Computed values

1. Rb2V3O8 [P4bm, no. 100]: r2SCAN+U ⟨q_Bader⟩(Rb) 0.90 e, ⟨q_Bader⟩(V) 2.22 e, ⟨q_Bader⟩(O) -1.06 e
2. Ru4Al13 [C2/m, no. 12]: r2SCAN ⟨q_Bader⟩(Ru) -5.13 e, ⟨q_Bader⟩(Al) 1.58 e
3. Na4BaSi2Se6 [C2]: r2SCAN+rVV10 ⟨q_Bader⟩(Na) 0.86 e, ⟨q_Bader⟩(Ba) 1.46 e, ⟨q_Bader⟩(Si) 1.67 e, ⟨q_Bader⟩(Se) -1.37 e
4. Ba2PdBi6 [P-3m1, no. 164]: r2SCAN+rVV10 ⟨q_Bader⟩(Ba) 1.21 e, ⟨q_Bader⟩(Pd) -0.52 e, ⟨q_Bader⟩(Bi) -0.32 e